Computed values

BEEF-vdW gives Mo₂SiSn₃ (space group Fmm2) a theoretical band gap of 0.00 eV.